| Compound | Space group | Case | Method | Remark | Result |
|---|---|---|---|---|---|
| ThSiSe | I4/mmm | Sb substituting for Si, 1 in 10 | r2SCAN+rVV10 | doubtful | substitution energy E_sub -0.6 eV |
| rhombohedral Cd3 Hg1 S2 Se2 | R3m | - | DFT (PBEsol) | - | formation energy per atom -0.5 eV atom⁻¹ |